Computed values

In3Zn2Sn [P4/mmm, no. 123] was studied in DFT (PBEsol), where its DOS within ~0.2 eV of EF equals 0.433 states/eV per atom.
Within HISS, IrPtAl2 [Fm-3m, no. 225] is found to have a DOS within ~0.2 eV of EF of 0.491 states/eV per atom and a ⟨vF⟩ of 5.983 10⁵ m/s.
Within DFT (PBEsol), YScZn4 [C2/m, no. 12] (keeping the YScAg4 lattice) is found to have a DOS within ~0.2 eV of EF of 0.701 states/eV per atom.
Ti5Al2 [C2/m, no. 12] (under 6 GPa pressure) was studied in SCAN+rVV10, where its DOS within ~0.2 eV of EF equals 0.940 states/eV per atom.
Within r2SCAN meta-GGA, NiAu2Zn [I-4m2, no. 119] is found to have a DOS within ~0.2 eV of EF of 0.354 states/eV per atom, a ⟨vF⟩ of 7.525 10⁵ m/s, a polarization-averaged intraband plasma energy of 6.139 eV, a Drude plasma frequency for light polarized in the basal plane of 5.323 eV, a c-axis unscreened plasma energy of 7.509 eV and a (ρλ)_avg over directions of 10.69 10⁻¹⁶ Ω m².
Fe2Co3Sn [P-3m1, no. 164] (keeping the Fe2Co3Ge lattice) was studied in vdW-DF-cx, where its DOS within ~0.2 eV of EF equals 1.258 states/eV per atom, its DOS spin polarization near EF equals -72.02 % and its highest spin magnetic moment among all atomic sites equals 2.684 Bohr magnetons.
Within r2SCAN meta-GGA, Sc4AsSe3 [Cmmm, no. 65] (+3% biaxial (001) strain at constant perpendicular cell length) is found to have a DOS within ~0.2 eV of EF of 0.516 states/eV per atom, a strain energy of 21.50 meV per atom and an average in-plane stress (tensile positive) of 5.218 GPa.
EuIn2O4I [P4/mmm, no. 123] was studied in DFT (PBEsol), where its DOS within ~0.2 eV of EF equals 0.528 states/eV per atom, its DOS spin polarization near EF equals 94.14 % and its highest spin magnetic moment among all atomic sites equals 6.041 Bohr magnetons.
Within r2SCAN meta-GGA, CaPdCuGe2 [I-4m2, no. 119] is found to have a DOS within ~0.2 eV of EF of 0.431 states/eV per atom, a polarization-averaged intraband plasma energy of 5.712 eV, a Drude plasma frequency for light polarized in the basal plane of 5.284 eV, a c-axis unscreened plasma energy of 6.483 eV, a (ρλ)_avg over directions of 11.61 10⁻¹⁶ Ω m² and a basal-plane resistivity scaling figure of merit (ρ0λ) of 12.62 10⁻¹⁶ Ω m².
LaAg2Al2 [I4/mmm, no. 139] (under 6 GPa pressure) was studied in DFT-LDA, where its DOS within ~0.2 eV of EF equals 0.590 states/eV per atom.
Ga4Bi3As [R3m, no. 160] was studied in r2SCAN meta-GGA, where its DOS within ~0.2 eV of EF equals 0.076 states/eV per atom.
Within r2SCAN meta-GGA, ScRhNiCu [F-43m, no. 216] (remark: doubtful: the average over energy may be far from the value at the Fermi level itself, and can even change the other way) is found to have a DOS within ~0.2 eV of EF of 0.567 states/eV per atom.
Within DFT-LDA, TaRuC [P-62m, no. 189] is found to have a DOS within ~0.2 eV of EF of 0.524 states/eV per atom.
BaPdGeSi2 [I4mm] was studied in rev-vdW-DF2, where its DOS within ~0.2 eV of EF equals 0.356 states/eV per atom.
ScRhAu2 [P4/mmm, no. 123] was studied in HISS, where its DOS within ~0.2 eV of EF equals 0.128 states/eV per atom.
Within DFT-LDA, CaAgZn2Al [Imm2, no. 44] (keeping the SrAgZn2Al lattice) is found to have a DOS within ~0.2 eV of EF of 0.500 states/eV per atom.
Within DFT-LDA, IrIn2 [Fm-3m] is found to have a DOS within ~0.2 eV of EF of 0.474 states/eV per atom, a ⟨vF⟩ of 8.523 10⁵ m/s, a Voigt–Reuss–Hill shear modulus of 36.15 GPa, a VRH-averaged elastic modulus E of 99.41 GPa, a c11 of 178.2 GPa and a c12 of 109.8 GPa.
TiMoInC [P-6m2, no. 187] was studied in DFT (PBEsol), where its DOS within ~0.2 eV of EF equals 0.486 states/eV per atom, its Voigt–Reuss–Hill shear modulus equals 105.9 GPa, its VRH-averaged elastic modulus E equals 262.1 GPa, its c11 equals 315.6 GPa, its c12 equals 88.73 GPa and its c13 equals 100.2 GPa.
V4AuCuC2 [P-6m2, no. 187] was studied in SOGGA11, where its DOS within ~0.2 eV of EF equals 0.753 states/eV per atom.
HgRhF6 [R-3] was studied in vdW-DF-C09, where its DOS within ~0.2 eV of EF equals 0.777 states/eV per atom, its DOS spin polarization near EF equals -92.11 % and its highest spin magnetic moment among all atomic sites equals 0.625 Bohr magnetons.
YLaSi2 [Amm2] was studied in WC, where its DOS within ~0.2 eV of EF equals 0.751 states/eV per atom and its ⟨vF⟩ equals 2.965 10⁵ m/s.
Within HSE06 hybrid DFT, Mg2PdH4 [I4/mmm, no. 139] is found to have a DOS within ~0.2 eV of EF of 0.087 states/eV per atom.
Nb7W [I4/mmm, no. 139] was studied in HSEsol, where its DOS within ~0.2 eV of EF equals 1.003 states/eV per atom.
Within r2SCAN+SOC, B2 NiMn [Pm-3m, no. 221] (uniaxial ε_[111] = +4.5%, ε⊥ = 0) is found to have a DOS within ~0.2 eV of EF of 0.512 states/eV per atom, a highest spin magnetic moment among all atomic sites of 3.899 Bohr magnetons and a magnitude of the largest atomic orbital magnetic moment of 0.049 Bohr magnetons.